We ran DFT-HSE06 on BaMgPF [P4/nmm] and found that its energy of formation is -2.21 eV/atom.
We ran rVV10 on Hf₂TiS₂Se₄ [C2/m] and found that its energy of formation is -1.34 eV/atom.
We ran DFT-r2SCAN on an isolated sheet of PdP₂S₆ [C2] (1 ML) (remark: doubtful: it includes the strain energy of another functional's geometry) and found that its energy of formation is -0.25 eV/atom.
When the hafnium palladium silicide HfPdSi [P6̄2m] is calculated with DFT-PBEsol, the energy of formation is -0.98 eV/atom.
We ran SevenNet-l3i5 (machine-learned potential) on La4PSb2As [Cmmm] and found that its energy of formation is -1.38 eV/atom.
We ran DFT (LDA) on the calcium tin oxide Ca₆Sn₂O [P3̄m1] (remark: doubtful: it includes the strain energy of another functional's geometry) and found that its energy of formation is -1.21 eV/atom.
We ran DFT-r2SCAN on InSn3 [I4/mmm] (remark: doubtful: it relaxed to a cell whose proportions differ from the given one's by over 8%) and found that its energy of formation is 0.18 eV/atom.
We ran PET-OMAD-S (machine-learned potential) on Ag₁₃In₂ intermetallic [P1̄] and found that its energy of formation is -0.02 eV/atom.
We ran DFT-r2SCAN on KNaSmNbO₅ [P4/nmm] (remark: doubtful: it includes the strain energy of another functional's geometry) and found that its energy of formation is -2.88 eV/atom.
We ran r2SCAN+rVV10 on the hafnium manganese vanadium nitride Hf₆MnVN₂ [Amm2] and found that its energy of formation is -0.84 eV/atom.
When the hafnium tantalum antimonide Hf₃TaSb₄ [R3] is calculated with PET-OMat-S (machine-learned potential), the energy of formation is -0.38 eV/atom.
When MgGa₂GeO₆ [C2/c] is calculated with DFT-PBEsol, the energy of formation is -1.96 eV/atom.
When the yttrium zirconium nitride Y₂ZrN₃ [P3̄m1] is calculated with vdW-DF3-opt2 (remark: doubtful: it includes the strain energy of another functional's geometry), the energy of formation is -2.00 eV/atom.
We ran DFT-r2SCAN on BaHfAsPO8 [Cm] and found that its energy of formation is -2.82 eV/atom.
We ran rVV10 on an isolated sheet of Hf₂VS₃Se₃ [Cm] (1 ML) and found that its energy of formation is -1.12 eV/atom.
When HfZrTiNi intermetallic [I4/mmm] is calculated with PET-OMat-S (machine-learned potential), the energy of formation is -0.20 eV/atom.
When Zr₃Mn₂Au intermetallic [P4/mmm] is calculated with SevenNet-l3i5 (machine-learned potential), the energy of formation is -0.23 eV/atom.
We ran PET-MAD-S 1.6 (machine-learned potential) on BaIn2Po4 [I422] and found that its energy of formation is -0.76 eV/atom.
When the strontium ruthenium silicide SrRuSi₂ [P2₁/m] is calculated with r2SCAN+rVV10, the energy of formation is -0.63 eV/atom.
We ran MACE-MPA-0 (machine-learned potential) on CrAl intermetallic [Imma] and found that its energy of formation is -0.10 eV/atom.
We ran r2SCAN+rVV10 on the cesium lead bismuth chloride CsPbBiCl₆ [P312] and found that its energy of formation is -1.54 eV/atom.
We ran PET-OMAD-S (machine-learned potential) on AgGa2Al3 [C2/m] and found that its energy of formation is 0.00 eV/atom.
When Pt₄Ag₂Se₃S₃ [P3m1] is calculated with SOGGA, the energy of formation is -0.30 eV/atom.
We ran DFT-r2SCAN on Zr2NbTi3Ge2Si [Amm2] and found that its energy of formation is -0.80 eV/atom.
We ran DFT-HSE06 on CaAgBi intermetallic [Pnma] and found that its energy of formation is -0.65 eV/atom.
When LaRhGa intermetallic [P4/nmm] is calculated with DFT-PBEsol, the energy of formation is -0.77 eV/atom.
We ran MACE-MPA-0 (machine-learned potential) on La₂Ni₄AsPN₂ [Amm2] and found that its energy of formation is -0.83 eV/atom.
When Hf₂CSe [P6₃/mmc] is calculated with rev-vdW-DF2 (remark: doubtful: it includes the strain energy of another functional's geometry), the energy of formation is -1.29 eV/atom.
When HfZr₃Ti₄Pd₄ intermetallic [I4mm] is calculated with DFT-r2SCAN, the energy of formation is -0.47 eV/atom.
We ran DFT-HSE06 on Ru4Ag2CuNi5 [Cm] (remark: doubtful: it includes the strain energy of another functional's geometry) and found that its energy of formation is 0.35 eV/atom.
When the cadmium mercury zinc sulfide CdHgZnS₃ [C2] is calculated with DFT-PBEsol, the energy of formation is -0.43 eV/atom.
When Zr₄IrRhCo₂ intermetallic [Amm2] is calculated with MACE-MPA-0 (machine-learned potential), the energy of formation is -0.53 eV/atom.